Computed values

| Crystal | Symmetry | Theory | Result |
|---|---|---|---|
| Mn2BiSb3 | Fmm2 | MACE-MPA-0 (machine-learned potential) | formation energy 0.1 eV per atom |
| Fe5PtNi6 | Cmmm, #65 | PET-OMat-S (machine-learned potential) | B0 163 GPa |